{"compound": "Hg₂Mg₄SeTe₅", "space_group": "P3m1", "system": "uniaxial strain ε = +0.8% along [112̄0]", "method": "r²SCAN", "strain averaged over the two transverse directions [%]": -0.276}
{"compound": "A-La₂O₃", "system": "uniaxial strain ε = -3% along [112̄0]", "method": "r²SCAN", "strain averaged over the two transverse directions [%]": 1.438}
{"compound": "Sr3CaBr8", "space_group": "I4/mmm", "system": "+3% uniaxial strain along [001]", "method": "HSE06", "strain averaged over the two transverse directions [%]": -0.492}
{"compound": "Mg₃Pb₄S₇", "space_group": "R3̄m", "system": "uniaxial strain ε = +0.75% along [0001]", "method": "r²SCAN", "strain averaged over the two transverse directions [%]": -0.244}
{"compound": "Al5C3N", "space_group": "P63mc", "system": "+1% uniaxial strain along [11-20]", "method": "r²SCAN", "strain averaged over the two transverse directions [%]": -0.211}
{"compound": "CuAlTe₂", "space_group": "R3m", "system": "uniaxial strain ε = +3% along [11̄00]", "method": "r²SCAN", "strain averaged over the two transverse directions [%]": -0.876}
{"compound": "MgHg2Zn3Te6", "space_group": "P3m1", "system": "-3.6% uniaxial strain along [0001]", "method": "HSE06", "strain averaged over the two transverse directions [%]": 0.981}
{"compound": "In₃SbSe₂", "space_group": "I4/mmm", "system": "uniaxial strain ε = +1.6% along [110]", "method": "PBEsol", "strain averaged over the two transverse directions [%]": -0.328}
{"compound": "CaCd2Zn2Te5", "space_group": "R3m", "system": "+0.75% uniaxial strain along [0001]", "method": "HSE06", "strain averaged over the two transverse directions [%]": -0.220}
{"compound": "TlHF₂", "space_group": "R3̄m", "system": "uniaxial strain ε = +0.5% along [0001]", "method": "r²SCAN", "strain averaged over the two transverse directions [%]": -0.278}
{"compound": "ordered ZnS₀.₈Te₀.₂", "space_group": "P3m1", "system": "uniaxial strain ε = -2% along [11̄00]", "method": "HSE06", "strain averaged over the two transverse directions [%]": 0.563}
{"compound": "YAl₃O₆", "space_group": "R3", "system": "uniaxial strain ε = +2.25% along [0001]", "method": "r²SCAN", "strain averaged over the two transverse directions [%]": -0.372}
{"compound": "GaAl3AsSb3", "space_group": "R3m", "system": "-3% uniaxial strain along [1-100]", "method": "r²SCAN", "strain averaged over the two transverse directions [%]": 0.743}
{"compound": "Cs₂ZrCl₆", "space_group": "P3̄m1", "system": "uniaxial strain ε = +0.5% along [11̄00]", "method": "HSE06", "strain averaged over the two transverse directions [%]": -0.122}
{"compound": "MgMoN2", "space_group": "P63/mmc", "system": "+2% uniaxial strain along [0001]", "method": "r²SCAN", "strain averaged over the two transverse directions [%]": -0.222}
{"compound": "DyTi₂Co₂", "space_group": "I4/mmm", "system": "uniaxial strain ε = +1.5% along [100]", "method": "PBEsol", "strain averaged over the two transverse directions [%]": -0.494}
{"compound": "IrAg₂CuAl₄", "space_group": "P3m1", "system": "uniaxial strain ε = +0.8% along [112̄0]", "method": "r²SCAN", "strain averaged over the two transverse directions [%]": -0.266}
{"compound": "HgBe₄S₅", "space_group": "I4̄m2", "system": "uniaxial strain ε = -1% along [110]", "method": "r²SCAN", "strain averaged over the two transverse directions [%]": 0.308}
{"compound": "ordered In₀.₆Ga₀.₄P₀.₄Sb₀.₆", "space_group": "R3m", "system": "uniaxial strain ε = -0.5% along [0001]", "method": "r²SCAN", "strain averaged over the two transverse directions [%]": 0.118}
{"compound": "SnMgSe₂", "space_group": "P6₃mc", "system": "uniaxial strain ε = -0.8% along [11̄00]", "method": "r2SCAN+rVV10", "strain averaged over the two transverse directions [%]": 0.284}
{"compound": "B₄N₂PAs", "space_group": "R3m", "system": "uniaxial strain ε = -0.5% along [0001]", "method": "HSE06", "strain averaged over the two transverse directions [%]": 0.072}
{"compound": "ilmenite-type ZnSiO₃", "system": "uniaxial strain ε = -0.75% along [11̄00]", "method": "HSE06", "strain averaged over the two transverse directions [%]": 0.223}
{"compound": "ordered ZnS₀.₅Se₀.₅", "space_group": "P3m1", "system": "uniaxial strain ε = +2.25% along [0001]", "method": "r²SCAN", "strain averaged over the two transverse directions [%]": -0.498}
{"compound": "RhCu₂Ga", "space_group": "P4/mmm", "system": "uniaxial strain ε = +1% along [110]", "method": "r²SCAN", "strain averaged over the two transverse directions [%]": -0.286}
{"compound": "Gd3ZrO", "space_group": "P-4m2", "system": "-3% uniaxial strain along [001]", "method": "PBEsol", "strain averaged over the two transverse directions [%]": 1.059}
{"compound": "Zr₆WPt", "space_group": "I4/mmm", "system": "uniaxial strain ε = -1.6% along [110]", "method": "r²SCAN", "strain averaged over the two transverse directions [%]": 0.551}
{"compound": "GaAl₂P₃", "space_group": "P3m1", "system": "uniaxial strain ε = -2.4% along [0001]", "method": "r²SCAN", "strain averaged over the two transverse directions [%]": 0.492}
{"compound": "D019 Ni₃In", "system": "uniaxial strain ε = -2.4% along [11̄00]", "method": "r²SCAN", "strain averaged over the two transverse directions [%]": 0.810}
{"compound": "SrLaAu₂P₂", "space_group": "P3̄m1", "system": "uniaxial strain ε = -1.2% along [112̄0]", "method": "r²SCAN", "strain averaged over the two transverse directions [%]": 0.372}
{"compound": "NbWRu6Si4", "space_group": "I4/mmm", "system": "+1% uniaxial strain along [001]", "method": "PBEsol", "strain averaged over the two transverse directions [%]": -0.310}
{"compound": "ordered Cd₀.₂₅Zn₀.₇₅S₀.₇₅Te₀.₂₅", "space_group": "P3m1", "system": "uniaxial strain ε = +0.75% along [11̄00]", "method": "HSE06", "strain averaged over the two transverse directions [%]": -0.219}
{"compound": "ordered Sn₀.₅Ge₀.₅", "space_group": "P6₃mc", "system": "uniaxial strain ε = +0.5% along [0001]", "method": "r²SCAN", "strain averaged over the two transverse directions [%]": -0.081}